Calculated properties

Q: What does PBEsol on HSE06 geometries give for Al-site W in wurtzite AlN (charge -1, spin 2, about Cs symmetry, nucleus: Al with 4 N at 1.85 to 1.90 Å, 3.17 Å from the atom with the most spin, mean of 2 alike) (remark: sensitive to the k-mesh; the sign means little, as η is near 1)?
A: The ²⁷Al quadrupolar coupling constant is 3.13 MHz.